| Crystal | Symmetry | Case | Method | Remark | Result |
|---|---|---|---|---|---|
| IrAl | Pm-3m | Sn on Al's site | DFT (r2SCAN) | not checked against measurements; the ideal crystal is unstable in this method | dissolution energy of Sn with elemental bulk Sn and Al as reference states 3.38 eV |
| RhSi | Pnma, orthorhombic | Hf-on-Si substitution, Δμ$_i$ ≤ 0 and vacancy E$_f$ ≥ 0 as the only bounds on the rich limits, no limits from other compounds | optB86b-vdW on r2SCAN geometries | not checked against measurements | heat of solution of bulk hafnium at the Rh-rich limit -0.40 eV; heat of solution of bulk hafnium at the Si-rich limit 1.17 eV |
| Nb$_2$N | P$\bar{3}$1m, trigonal | interstitial Li atom | DFT (r2SCAN) | not checked against measurements | Li defect formation energy (reference: elemental bulk Li) 3.71 eV |
| Mo$_2$C | Pbcn, orthorhombic | interstitial Rh atom | DFT (r2SCAN) | not checked against measurements | Rh defect formation energy (reference: elemental bulk Rh) 4.85 eV |
| SiBCN (amorphous, 8 at% H, model formula Si$_{28}$B$_{24}$N$_{54}$C$_8$H$_{10}$) | - | one NO molecule, lowest-energy site in one cell, centered 2.62 Å from the nearest atom of the pristine glass, shortest contact O–H 2.24 Å | r2SCAN on r2SCAN+rVV10 geometries | not checked against measurements; the glass is a bond-switching model; the search can miss sites where the gas takes an electron or reacts; for the intact gas, which may also react with the glass; a structure isn't fully relaxed; another electronic state may be lower | energy of solution from the gas phase (negative if energetically favourable) -0.19 eV |
| V$_2$AlC | P6$_3$/mmc, hexagonal | interstitial Sb atom | RPBE on r2SCAN geometries | not checked against measurements; it pushes an atom of Al off its site | Sb defect formation energy (reference: elemental bulk Sb) 4.21 eV |
| WC | P-6m2 | Fe on C's site, rich limits set by the pure elements or spontaneous vacancies, ignoring other compounds | RPBE on r2SCAN geometries | not checked against measurements | heat of solution of bulk iron at the W-rich limit 5.89 eV; heat of solution of bulk iron at the C-rich limit 6.30 eV |
| NbAl$_3$ | I4/mmm, tetragonal | interstitial S atom, lowest-energy site, S coordinated by 3 Al and 2 Nb, relative to gas-phase S$_2$ | PBEsol on rescaled r2SCAN geometries | not checked against measurements | dissolution energy neglecting zero-point vibrations 2.64 eV; solution energy E$_{sol}$ with r²SCAN ZPE 2.70 eV |
| an extra Ti atom in amorphous LaAlO3 | - | charge +1, Fermi level at mid-gap, mean over cells' lowest sites | HSE06 on r2SCAN geometries | not checked against measurements; a learned potential made the glass; charge or spin leaves the guest in some cells | solution energy referenced to the isolated Ti atom -4.67 eV |
| single interstitial Ir atom in a-Hf$_2$Si$_2$O$_5$N$_2$ | - | charge state q = 0, lowest-energy site per supercell, averaged over supercells | PBEsol on r2SCAN geometries | not checked against measurements; a learned potential made the glass | E$_{sol}$ vs. bulk Ir 3.00 eV; solution energy referenced to the isolated Ir atom -5.37 eV |
| single interstitial Ni atom in a-La$_2$Si$_2$O$_7$ | - | charge state +1, E$_F$ at midgap, averaged over the lowest-energy site of each cell | DFT (r2SCAN) | not checked against measurements; a learned potential made the glass; the glass settled further in some cells | E$_{sol}$ vs. bulk Ni 0.83 eV; solution energy referenced to the isolated Ni atom -3.76 eV |
| single interstitial Mo atom in a-Al$_3$O$_3$N | - | charge state +1, E$_F$ at midgap, averaged over the lowest-energy site of each cell | PBEsol on r2SCAN geometries | not checked against measurements; a learned potential made the glass | E$_{sol}$ vs. bulk Mo 3.72 eV; solution energy referenced to the isolated Mo atom -3.40 eV |
| Al3Sc | Pm-3m | Os on Al's site, rich limits set by the pure elements or spontaneous vacancies, ignoring other compounds | DFT (r2SCAN) | not checked against measurements | heat of solution of bulk osmium at the Al-rich limit -0.23 eV; heat of solution of bulk osmium at the Sc-rich limit -0.89 eV |
| TiSi | Pnma, orthorhombic | Pt-on-Si substitution, Δμ$_i$ ≤ 0 and vacancy E$_f$ ≥ 0 as the only bounds on the rich limits, no limits from other compounds | optB86b-vdW on r2SCAN geometries | not checked against measurements | heat of solution of bulk platinum at the Ti-rich limit -1.07 eV; heat of solution of bulk platinum at the Si-rich limit 0.48 eV |
| Ni2Al3 | P-3m1 | Sn on Ni's site | optB86b-vdW on r2SCAN geometries | not checked against measurements | dissolution energy of Sn with elemental bulk Sn and Ni as reference states 3.09 eV |
| single interstitial Ir atom in a-SrTiO$_3$ | - | charge state +2, E$_F$ at midgap, averaged over the lowest-energy site of each cell | r2SCAN+rVV10 on r2SCAN geometries | not checked against measurements; a learned potential made the glass | E$_{sol}$ vs. bulk Ir 2.34 eV; solution energy referenced to the isolated Ir atom -5.23 eV |
| Os | P63/mmc | Ta on Os's site | PBEsol on r2SCAN geometries | not checked against measurements | Ta defect formation energy (reference: elemental bulk Ta) -0.66 eV |
| Ni3Si | Pm-3m | Au on Si's site, rich limits set by the pure elements or spontaneous vacancies, ignoring other compounds | RPBE on r2SCAN geometries | not checked against measurements | heat of solution of bulk gold at the Ni-rich limit 1.12 eV; heat of solution of bulk gold at the Si-rich limit 2.82 eV |
| ZrSi$_2$ | Cmcm, orthorhombic | W-on-Zr substitution | PBEsol on r2SCAN geometries | not checked against measurements | dissolution energy of W with elemental bulk W and Zr as reference states 2.74 eV |
| amorphous-phase Na$_2$Si$_2$O$_5$ | - | one H2 molecule, lowest-energy site in one cell, centered 2.38 Å from the nearest atom of the pristine glass, shortest contact H–O 2.15 Å | r2SCAN on r2SCAN+rVV10 geometries | not checked against measurements; a learned potential made the glass | energy of solution from the gas phase (negative if energetically favourable) -0.07 eV |
| single interstitial Ru atom in a-TeO$_2$ | - | charge state +1, E$_F$ at midgap, averaged over the lowest-energy site of each cell | PBEsol on r2SCAN geometries | not checked against measurements; a learned potential made the glass | E$_{sol}$ vs. bulk Ru 1.18 eV; solution energy referenced to the isolated Ru atom -6.59 eV |
| single interstitial Ge atom in a-Ni$_{60}$Nb$_{40}$ | - | initially placed in the largest voids and relaxed, averaged over sites | RPBE on r2SCAN geometries | not checked against measurements; a learned potential made the glass | E$_{sol}$ vs. bulk Ge -0.21 eV; saddle-point solution energy of the lowest-barrier hop vs. bulk Ge 0.94 eV |
| VN | P$\bar{6}$m2, hexagonal | K-on-vanadium substitution, Δμ$_i$ ≤ 0 and vacancy E$_f$ ≥ 0 as the only bounds on the rich limits, no limits from other compounds | DFT (r2SCAN) | not checked against measurements; a structure wasn't relaxed in its final electronic state | heat of solution of bulk potassium at the V-rich limit 9.92 eV; heat of solution of bulk potassium at the N-rich limit 7.21 eV |
| extra titanium atom in fluorosilicate glass (SiOF) with F content of 7% | - | charge state +2, E$_F$ at midgap, averaged over the lowest-energy site of each cell | DD-PBE0 on r2SCAN geometries | not checked against measurements; the glass is a bond-switching model | solution energy referenced to the isolated Ti atom -4.46 eV |